First-principles data

BeSiN2 (P-4m2); PBE; magnetic moment 0.0 Bohr magnetons per atom